DFT results

Compound	Symmetry	System	Method	Complexity factor with 10²⁰ electrons per cm³ at 300 K	Ratio of the best axis's peak power factor with electrons at 300 K to the worst axis's at that doping	Complexity factor with 10²⁰ holes per cm³ at 300 K	Ratio of the best axis's peak power factor with holes at 300 K to the worst axis's at that doping	Two-signed Seebeck coefficient at 300 K [μV/K]
orthorhombic Se5 Ti1	Cmcm	temperature: 300, doping: 20	DFT-r2SCAN	18.9	166.9	3.1	341.9	0.0